First-principles data

Calculations on Au_Zn in Ga2ZnS4 (space group P-42m) (1 out of 4) with r2SCAN+D3(BJ) yield a net spin magnetisation per cell of 1 μB and a maximum local spin moment of 0.210 μB. With MS-B86bl, we obtain for the (11-20) surface of HfIrGe (space group P63mc) (10.6 Å film) (remark: doubtful: it includes the strain energy of another functional's geometry) a surface energy per unit area of 1.5 J m⁻². Calculations on V_Cu^0 (next to 8 Au and 4 Cu) in InCu3Au4 (space group C2/m) (32-atom cell, μ_i = μ_i(pure element)) with r2SCAN+SOC yield an energy of formation of 0.5 eV. Calculations on Zr2MgN3 (space group Pnma) with r²SCAN yield a cell parameter a of 6.403 Å, a lattice constant b of 4.520 Å, a c-axis length of 9.594 Å, a calculated density of 5.951 g/cm3, a nearest-neighbor distance averaged over all atoms of 2.239 Å and a minimum nearest-neighbour distance of 2.230 Å. Calculations on In_Ag (11-fold site) in Al4Ag6Y (space group P-6m2) (1 out of 18) with HSE06 (remark: doubtful) yield an average DOS within approximately ±0.4 eV of the Fermi level of 0.233 states/eV per atom. Calculations on V_C^0 (next to 2 Mo, 2 Ta and 2 W) in Mo3W2TaC3 (space group Cm) (supercell of 27 atoms) with PBEsol yield a mean outward relaxation of the nearest neighbours around the defect of -0.032 Å and a displacement d_max of the most displaced host atom of 0.051 Å. With BLYP, we obtain for Lu_Sc in Heusler GaCu2Sc (space group Fm-3m) (1 out of 8) an average DOS within approximately ±0.4 eV of the Fermi level of 0.356 states/eV per atom. With PBEsol, we obtain for Co5Pt6Ni (space group Immm) an average DOS within approximately ±0.4 eV of the Fermi level of 1.204 states/eV per atom, a spin polarisation near the Fermi level of -49.18 %, a Voigt–Reuss–Hill shear modulus of 122.9 GPa, an aggregate Young's modulus Y (VRH) of 317.1 GPa, a maximum local spin moment of 1.871 μB and a Poisson's ratio (Voigt–Reuss–Hill average) of 0.290. With r²SCAN, we obtain for Pt12TaY3 (space group P4/mmm) a cell parameter a of 4.058 Å and a c-axis length of 16.30 Å. With rVV10, we obtain for Sc_Ta (next to 1 S and 5 Se) in WTaSSe3 (space group Cm) (1 out of 4) an average DOS within approximately ±0.4 eV of the Fermi level of 0.299 states/eV per atom. Calculations on Fe3Ni2 (space group Pmna) with HSE06 yield a calculated band gap of 0.0 eV. With HSE06, we obtain for an Au2ThK2Te4(010) slab (space group C2/m) (9.1 Å thick film) an electron affinity χ of 3.2 eV.